First-principles data

We ran r2SCAN on the (101) facet of orthorhombic MnB4 in Pnnm (ISPIN = 1) and found that its surface energy per unit area is 1.8 J/m².
We ran PBEsol on the (0001) surface of Zr2CSe MAX phase in P63/mmc and found that its E_vac − EF is 5.0 eV.
We ran r2SCAN on Zr5Ge4 in P63/mcm and found that its shear modulus is 86 GPa and its tensile modulus is 210 GPa.
We ran HSE06 on monoclinic Y3BiS6 in P2_1/m and found that its calculated band gap is 2.7 eV.
When a neutral Ru vacancy in LiRuGe4 in I4/mcm is calculated with r2SCAN, the vacancy-induced Δμ_tot is 0.00 Bohr magnetons.
When trigonal HfZr2N3 in P-3m1 is calculated with PBEsol, the V/N is 12 Å^3/atom.
We ran r2SCAN on Mg_i in monoclinic NiPdSi2 in P2_1/m and found that its change in total magnetic moment of the cell on adding one Mg atom is 0.00 Bohr magnetons.
When rhombohedral Sc8CN3 in R-3m is calculated with r2SCAN, the net magnetic moment μ is 0.0 μB/atom.
When LiLa3Ge3 in C2/m is calculated with r2SCAN, the V/N is 25 Å^3/atom.
When V2SiO4 in Pnma is calculated with HSE06, the calculated band gap is 3.0 eV.
When the (0001) surface of SbTe2 in P-3m1 is calculated with r2SCAN+rVV10, the E_vac − EF is 5.2 eV.
When orthorhombic Nb5Ru in Cmmm is calculated with RPBE (remark: −2.12 eV and −2.18 eV on other faces), the ΔE_N (RPBE) is -1.60 eV.
We ran r2SCAN on ScZrPt in Pnma and found that its V/N is 20 Å^3/atom.
When Mn_Al in monoclinic YAl7N8 in Cm is calculated with r2SCAN, against HSE06's band edges, the donor energy level below the bottom of the conduction band is 3.10 eV, the acceptor ionization energy ΔEA from the valence band edge is 2.29 eV, the trap depth of the deepest defect level, relative to the nearest band edge is 2.24 eV, the defect emission peak energy is 1.61 eV and the defect capture barrier Eb (classical) is 0.94 eV.
When orthorhombic Bi2GeO5 in Cmc2_1 is calculated with DD-r2SCANH with spin-orbit coupling, the difference between the lowest direct and fundamental band gaps (E_dir − Eg) in DD-r2SCANH is 0.24 eV.
We ran HSE06 on cubic MnCr2O4 in Fd-3m and found that its ΔEf is -2.3 eV atom⁻¹.
When V_Al^{×} in hexagonal NdAu2Al3 in P6/mmm (Al-rich) is calculated with r2SCAN, the ΔEf is 1.1 eV.
When double perovskite Ba2NiMoO6 is calculated with r2SCAN, the incompressibility is 144 GPa.
We ran r2SCAN on the (100) facet of cubic WAl6Ge in Pm-3 and found that its r2SCAN energy change on adsorption of N2 without dissociation is -0.15 eV.
When tetragonal LuMn2Ga2C in P4/mmm is calculated with r2SCAN, the incompressibility is 117 GPa.
We ran HSE06 on Tl2O in R-3m and found that its calculated minimum vertical gap between the valence and conduction bands is 1.20 eV and its calculated Eg^SOC is 0.96 eV.
We ran r2SCAN+rVV10 on tetragonal CuGa3As2Te2 in P-4m2 and found that its V/N is 25 Å^3/atom.
We ran r2SCAN+rVV10 on the (11-20) facet of trigonal Co2Ga2Ge in P-3m1 (ISPIN = 1) and found that its E_vac − EF is 4.9 eV.
We ran r2SCAN on tetragonal Y2Zn7Al in P4mm and found that its density ρ is 6.15 g/cm^3, its energy relative to competing phases is 21 meV atom⁻¹, its cohesive energy Ec is 2.59 eV atom⁻¹ and its total density of states (TDOS) at EF is 0.44 per eV per atom.
We ran r2SCAN on the (331) facet of cubic VCoSb in F-43m and found that its surface energy per unit area is 1.4 J/m².
We ran r2SCAN+rVV10 on monoclinic Ba2Ag2Te3 in C2/m and found that its incompressibility is 38 GPa.
We ran HSE06 on orthorhombic InCrO3 in Pnma and found that its calculated band gap is 3.1 eV.
When K2HfO3 in P63/mcm is calculated with HSE06, the calculated band gap is 5.8 eV.
When the (100) surface of Gd4SiS3 in I4/mmm is calculated with r2SCAN, the surface energy per unit area is 0.7 J/m².
We ran r2SCAN on B2 W0.5Mo0.5 and found that its incompressibility is 298 GPa.
When monoclinic Fe3CoIn in Cm is calculated with r2SCAN, the V/N is 13 Å^3/atom.
We ran r2SCAN on the (10-12) surface of Mg2Cu3Si in P63/mmc and found that its r2SCAN energy change on adsorption of H2 without dissociation is -0.08 eV.